With HSE06 hybrid DFT, we obtain for InCuY4 [P2_1/m, No. 11] a N(E) within ~0.4 eV of E_F of 0.634 states/eV per atom.
Calculations on the (100) face of CrV5 [Cmmm, No. 65] (6.2 Å thick film) with HSE06 hybrid DFT yield a work function Φ of 4.85 eV.
With PBEsol+DMFT, we obtain for NbZr2HfN4 [R-3m, No. 166] a largest persistent d-electron local moment in the paramagnet of 0.104 Bohr magnetons and a maximum equal-time d-shell moment of 1.605 Bohr magnetons.
With DFT (PBEsol), we obtain for N replacing O (N_O) in FeK3O2 [P4_12_12, No. 92] (substitution level 1/8) a net magnetic moment of the simulation cell (spin only) of 11.08 Bohr magnetons and a max. atomic spin moment m_s of 2.509 Bohr magnetons.
Calculations on Hf substituting for In in delafossite CuInO2 [R-3m] (1 in 7) with rSCAN yield a calculated maximum gap around the Fermi energy of 0.713 eV and a calculated HOMO-LUMO gap of 0.000 eV.
Calculations on Si replacing As (Si_As) in a sheet of GeAsSe (substitution level 1/12) with DFT (PBEsol) yield a work function Φ of 4.94 eV.
With r2SCAN meta-GGA, we obtain for B substituting for N (site 2 of 4) in NbW4CN4 [P3m1] (1 in 16) a N(E) within ~0.4 eV of E_F of 0.358 states/eV per atom.
With HSE06 hybrid DFT, we obtain for Al3NiMn2 [P4/mmm, No. 123] (remark: doubtful: it includes the strain energy of another functional's geometry) a heat of formation of -0.29 eV per atom.
Calculations on Sn replacing Ti (Sn_Ti) in C54-TiSi2 (substitution level 1/12) with DFT (PBEsol) yield a N(E) within ~0.4 eV of E_F of 0.383 states/eV per atom.
With r2SCAN+rVV10, we obtain for the (010) face of Rh6VMg5 [Cmmm, No. 65] (12.9 Å thick film) a N(E) within ~0.2 eV of E_F of 0.430 states/eV per atom.
With DFT-LDA, we obtain for Cu2MgO4 [Imma, No. 74] a N(E) within ~0.4 eV of E_F of 0.759 states/eV per atom and a max. atomic spin moment m_s of 0.000 Bohr magnetons.
Calculations on RhSb3Se4S4 [C2/m, No. 12] with r2SCAN+D3(BJ) yield a N(E) within ~0.4 eV of E_F of 0.378 states/eV per atom and a mixing energy relative to RhSb3S8 and RhSb3Se8 in the R-3m structure of 4.598 meV per atom.
In the lab, undoped MgTe (β, wurtzite, P63mc) shows a band gap of 3.49 eV (direct). With r2SCAN meta-GGA, we obtain for Be replacing Mg (Be_Mg) in wurtzite MgTe (dopant: Be, 12.5%) a calculated maximum gap around the Fermi energy of 2.869 eV and a calculated HOMO-LUMO gap of 2.869 eV.
With HSE06 hybrid DFT, we obtain for Nb substituting for V in VAl4O7 [Cmcm] (1 in 4) (remark: doubtful) a ΔE_sub of 2.78 eV.
Calculations on Te replacing S (Te_S) (site 6 of 7) in W2Nb2S7Se [P1, No. 1] (substitution level 1/28) with r2SCAN+D3(BJ)-ATM yield a N(E) within ~0.4 eV of E_F of 0.454 states/eV per atom.
With HSE06 hybrid DFT, we obtain for the (110) surface of Ru2AuAl3 [P4/mmm] (8.7 Å film) (remark: doubtful: it includes the strain energy of another functional's geometry) a γ_surf of 1.95 J/m2.